First-principles data

[DFT (r2SCAN)] amorphous oxide with a metal composition of In:Ga:Zn = 1:3:6, Zn atom (with a share of the trapped electrons; neighbours O at 1.91, 2.00 and 2.12 Å; nearest metal Zn at 2.48 Å; 3.45 Å from the defect) at interstitial H (charge -1; as a hydroxyl; nearest metals Zn at 2.4 Å, Ga at 2.4 Å, Zn at 2.5 Å, Zn at 2.6 Å and Ga at 2.6 Å) (remark: such values missed their lab check; a learned potential made the glass; metals trap two of the electrons, and in HSE06 such forms are almost never as stable as charge +1; includes a lasting rearrangement of the glass; the sign means little, as η is near 1): C_Q(⁶⁷Zn) = 19.2 MHz, asymmetry parameter of the nuclear quadrupole interaction = 0.91
[r2SCAN+rVV10//rev-vdW-DF2] HCOOH* → CHOH* + O* on Ru(10-15) precovered with 8.9 O/nm², in-plane cell area 1.35 nm² (remark: not checked against measurements; the layer rearranges into a higher form than its reference, and a lower one may exist; the search may have missed a lower arrangement of the layer): reaction energy at infinite separation of the adsorbed species = 0.82 eV
[r2SCAN+rVV10] dimerized Ge(100)-(2×1) with one terminal Ge-H bond per dimer atom, etch step (*Ge)2(*GeH)GeH + F2(g) → (*Ge)(*GeH)GeHF + *GeF (F2 breaking the Ge-Ge back bond), simulation cell of 1.28 nm²: zero-point term in the energy of reaction, referenced to the separated reactants = 0.04 eV
[B3LYP-D4/C-PCM] intermediate in the aqueous oxidation of the Si-Ge bond of Si(OH)F2-GeH3 (a cluster model of SiGe) by peracetic acid, 3 further explicit waters, etchant at 1 mol/L, multistep oxidation; at this point: adduct: Si–Ge distance to the leaving group = 2.410 Å